Computed values

formula & case & method & remark & result \\
\hline
amorphous In-Zn mixed oxide with a molar In-to-Zn ratio of 1:1 & Zn atom (bonded to 4 O at 1.89 to 1.98 Å), defect-free, quenched sample 7 & r2SCAN with semicore states & such values missed their lab check; a learned potential made the glass; the sign means little, as η is near 1 & ⁶⁷Zn quadrupole coupling C_Q (eQV_zz/h) -12.8 MHz \\
amorphous Ga-Zn mixed oxide with a molar Ga-to-Zn ratio of 1:2 & Zn atom (bonded to 5 O; 3.98 Å from the defect) at an O vacancy holding one H (charge -1; as H on metal; the missing O was bonded to 1 Ga and 3 Zn; nearest metals Zn at 1.8 Å, Zn at 1.9 Å, Zn at 1.9 Å, Ga at 2.3 Å and Zn at 3.2 Å) & HSE06 on r2SCAN geometries & such values missed their lab check; a learned potential made the glass; metals trap two of the electrons, and in HSE06 such forms are almost never as stable as charge +1 & ⁶⁷Zn quadrupole coupling C_Q (eQV_zz/h) 19.2 MHz \\
amorphous In-Zn mixed oxide with a molar In-to-Zn ratio of 1:2 & Zn atom (with a share of the trapped electrons; neighbours O at 1.94, 1.97 and 2.07 Å; nearest metal Zn at 2.51 Å; 1.54 Å from the defect) at an O vacancy (charge 0; the missing O was bonded to 2 In and 2 Zn; nearest metals Zn at 1.5 Å, Zn at 1.6 Å, In at 2.3 Å, In at 2.6 Å and Zn at 2.9 Å) & LAK on r2SCAN geometries & such values missed their lab check; a learned potential made the glass; the sign means little, as η is near 1 & ⁶⁷Zn quadrupole coupling C_Q (eQV_zz/h) 15.4 MHz; electric field gradient asymmetry parameter 0.89 \\
a-InGaZnO (In:Ga:Zn = 1:3:6) & Zn atom (bonded to 4 O; 2.62 Å from the defect) at interstitial H (charge -1; as a hydroxyl; nearest metals Zn at 2.5 Å, Zn at 2.6 Å, In at 2.7 Å, In at 2.8 Å and In at 3.1 Å) & LAK on r2SCAN geometries & such values missed their lab check; a learned potential made the glass; metals trap two of the electrons, and in HSE06 such forms are almost never as stable as charge +1 & ⁶⁷Zn quadrupole coupling C_Q (eQV_zz/h) -13.7 MHz \\
amorphous InGaZnO4 of low density (5.53 g/cm³) & Zn atom (neighbours O at 1.91, 1.96, 1.98 and 2.18 Å; nearest metal Ga at 2.78 Å; 3.26 Å from the defect) at an O vacancy (charge +2; the missing O was bonded to 1 In, 1 Ga and 2 Zn; nearest metals Zn at 1.5 Å, Ga at 2.3 Å, In at 2.4 Å, Ga at 3.2 Å and Zn at 3.3 Å) & LAK on r2SCAN geometries & such values missed their lab check; a learned potential made the glass & ⁶⁷Zn quadrupole coupling C_Q (eQV_zz/h) 26.0 MHz; electric field gradient asymmetry parameter 0.23 \\
a-InGaZnO (In:Ga:Zn = 1:2:1) & Zn atom (bonded to 4 O; 3.72 Å from the defect) at an O vacancy holding two H (charge +2; as one H on metal and a hydroxyl; the missing O was bonded to 1 In, 1 Ga and 1 Zn; nearest metals Zn at 1.9 Å, Ga at 2.1 Å, In at 2.9 Å, Ga at 3.3 Å and Ga at 3.3 Å) & r²SCAN & such values missed their lab check; a learned potential made the glass & ⁶⁷Zn quadrupole coupling C_Q (eQV_zz/h) 43.9 MHz; electric field gradient asymmetry parameter 0.47 \\
amorphous In-Ga-Zn oxide (In:Ga:Zn = 2:1:3) & Zn atom (bonded to 4 O; 3.56 Å from the defect) at interstitial H (charge -1; as a hydroxyl; nearest metals Zn at 2.5 Å, Zn at 2.6 Å, In at 2.8 Å, Ga at 3.0 Å and In at 3.2 Å) & LAK on r2SCAN geometries & such values missed their lab check; a learned potential made the glass; it may ionize in a larger cell; metals trap two of the electrons, and in HSE06 such forms are almost never as stable as charge +1; includes a lasting rearrangement of the glass; the sign means little, as η is near 1 & ⁶⁷Zn quadrupole coupling C_Q (eQV_zz/h) -12.0 MHz \\
amorphous Ga-Zn mixed oxide with a molar Ga-to-Zn ratio of 1:1 & Zn atom (neighbours O at 1.90, 2.03, 2.04 and 2.05 Å; nearest metal Zn at 2.79 Å; 3.89 Å from the defect) at interstitial H (charge +1; as a hydroxyl; nearest metals Ga at 2.4 Å, Zn at 2.6 Å, Ga at 3.2 Å, Zn at 3.4 Å and Zn at 3.6 Å) & HSE06 on r2SCAN geometries & such values missed their lab check; a learned potential made the glass; includes a lasting rearrangement of the glass; the sign means little, as η is near 1 & ⁶⁷Zn quadrupole coupling C_Q (eQV_zz/h) -26.0 MHz; electric field gradient asymmetry parameter 0.88 \\
amorphous In-Zn oxide (In:Zn = 1:3) & Zn atom (bonded to 4 O; 2.36 Å from the defect) at interstitial H (charge -1; as a hydroxyl; nearest metals Zn at 2.2 Å, Zn at 2.4 Å, Zn at 2.5 Å, Zn at 2.5 Å and Zn at 2.6 Å) & LAK on r2SCAN geometries & such values missed their lab check; a learned potential made the glass; it may ionize in a larger cell; metals trap two of the electrons, and in HSE06 such forms are almost never as stable as charge +1 & ⁶⁷Zn quadrupole coupling C_Q (eQV_zz/h) 19.6 MHz \\
amorphous Ga-Zn mixed oxide with a molar Ga-to-Zn ratio of 1:5 & Zn atom (bonded to 4 O at 1.93 to 2.12 Å) (the higher in coupling of 2 such), defect-free, quenched sample 5 & LAK on r2SCAN geometries & such values missed their lab check; a learned potential made the glass & ⁶⁷Zn quadrupole coupling C_Q (eQV_zz/h) 28.2 MHz \\
amorphous In-Ga-Zn oxide (In:Ga:Zn = 1:1:2) & Zn atom (bonded to 4 O; 2.95 Å from the defect) at an O vacancy (charge +2; the missing O was bonded to 1 Ga and 3 Zn; nearest metals Zn at 2.1 Å, Zn at 2.3 Å, Ga at 2.9 Å, Zn at 2.9 Å and Zn at 3.4 Å) & LAK on r2SCAN geometries & such values missed their lab check; a learned potential made the glass; the sign means little, as η is near 1 & ⁶⁷Zn quadrupole coupling C_Q (eQV_zz/h) -27.4 MHz \\
amorphous In-Ga-Zn oxide (In:Ga:Zn = 1:1:4) & Zn atom (bonded to 4 O; 2.45 Å from the defect) at an O vacancy with one H 2.1 Å away (charge -1; as H on metal; the missing O was bonded to 1 Ga and 2 Zn; the metals nearest to the vacant site are Ga at 1.5 Å, Zn at 1.6 Å, Zn at 1.9 Å, Ga at 3.3 Å and Zn at 3.4 Å) & LAK on r2SCAN geometries & such values missed their lab check; a learned potential made the glass; it may ionize in a larger cell; metals trap two of the electrons, and in HSE06 such forms are almost never as stable as charge +1 & ⁶⁷Zn quadrupole coupling C_Q (eQV_zz/h) -23.7 MHz \\
a-InGaZnO (In:Ga:Zn = 1:3:2) & Zn atom (with a share of the trapped electrons; neighbours O at 1.97, 1.98 and 2.19 Å; nearest metal In at 2.62 Å; 2.77 Å from the defect) at interstitial H (charge -1; as a hydroxyl; nearest metals Zn at 2.4 Å, Ga at 2.4 Å, In at 2.7 Å, Zn at 2.8 Å and Zn at 2.8 Å) & r²SCAN & such values missed their lab check; a learned potential made the glass; metals trap two of the electrons, and in HSE06 such forms are almost never as stable as charge +1 & ⁶⁷Zn quadrupole coupling C_Q (eQV_zz/h) 25.2 MHz; electric field gradient asymmetry parameter 0.31 \\
a-InGaZnO (In:Ga:Zn = 2:3:1) & Zn atom (bonded to 4 O; 3.40 Å from the defect) at interstitial H (charge -1; as a hydroxyl; nearest metals Ga at 2.6 Å, Ga at 2.6 Å, Ga at 2.8 Å, Ga at 3.4 Å and Zn at 3.4 Å) & LAK on r2SCAN geometries & such values missed their lab check; a learned potential made the glass; it may ionize in a larger cell; metals trap two of the electrons, and in HSE06 such forms are almost never as stable as charge +1 & ⁶⁷Zn quadrupole coupling C_Q (eQV_zz/h) 17.4 MHz \\
amorphous In-Ga-Zn oxide (In:Ga:Zn = 3:1:2) & Zn atom (neighbours O at 1.95, 2.02 and 2.03 Å; H at 1.75 Å; nearest metal In at 2.93 Å; 1.74 Å from the defect) at an O vacancy holding one H (charge -1; as H on metal; the missing O was bonded to 1 In and 3 Zn; nearest metals Zn at 1.7 Å, Zn at 1.9 Å, In at 2.0 Å, Zn at 2.1 Å and Zn at 3.3 Å) & r²SCAN & such values missed their lab check; a learned potential made the glass; it may ionize in a larger cell; metals trap two of the electrons, and in HSE06 such forms are almost never as stable as charge +1 & ⁶⁷Zn quadrupole coupling C_Q (eQV_zz/h) -15.4 MHz; electric field gradient asymmetry parameter 0.83 \\
amorphous In-Zn mixed oxide with a molar In-to-Zn ratio of 1:5 & Zn atom (bonded to 4 O; 3.60 Å from the defect) at an O vacancy holding one H (charge +1; as H on metal; the missing O was bonded to 1 In and 3 Zn; nearest metals Zn at 2.0 Å, Zn at 2.2 Å, In at 2.6 Å, Zn at 2.7 Å and Zn at 3.2 Å) & HSE06 on r2SCAN geometries & such values missed their lab check; a learned potential made the glass & ⁶⁷Zn quadrupole coupling C_Q (eQV_zz/h) 18.1 MHz \\